Calculated properties

| Crystal | Symmetry | System | Theory | Remark | Result |
|---|---|---|---|---|---|
| ordered SnS0.5Se0.5(11-20) slab | R-3m | 8.3 Å slab | PBEsol | - | ionization potential (IP) 4.6 eV |
| zinc germanium nitride(010) slab | P21/c | 12.7 Å slab | PBEsol | - | conduction band minimum below the vacuum level 4.3 eV |
| TaTiCN | P4/mmm | neutral Ta-site vacancy (V_Ta), 32-atom host supercell, chemical potentials taken from the elemental phases | PBEsol | doubtful: it includes the strain energy of another functional's geometry | defect formation energy 3.2 eV |
| beta-gallium oxide(001) slab | - | 11.3 Å slab | r2SCAN+D3(BJ) | - | ionization potential (IP) 7.1 eV |